Computed values

[r2SCAN meta-GGA] Fe2Pt3 [I4/mmm, no. 139]: formation energy = -0.3 eV per atom
[SCAN] In2B3P5 [Imm2, no. 44]: density of states within about 0.2 eV of the Fermi level = 0.068 states/eV per atom
[DFT (PBEsol)] Nb2O5 [Fdd2]: computed band gap = 4.0 eV; vs lab value: Nb2O5 (phase not stated): band gap 3.49 eV (approximate)
[r2SCAN meta-GGA] Rh2Sn3Pb [Fmm2, no. 42], at 12 GPa: density of states within about 0.2 eV of the Fermi level = 0.350 states/eV per atom
[r2SCAN meta-GGA] AgSeO4 [P-1, no. 2] (remark: without LO-TO splitting): highest zone-center phonon = 855 cm⁻¹
[PET-OMAD-S (machine-learned potential)] Ga5NAs4 [R3m]: lowest optical phonon at the zone centre (negative if imaginary) = 41.65 cm⁻¹
[BLYP] LiGaSTe [Cc, no. 9]: formation energy = -0.9 eV per atom
[WC] Rh2Au3 [I4/mmm, no. 139]: magnetic moment = 0.3 μB per atom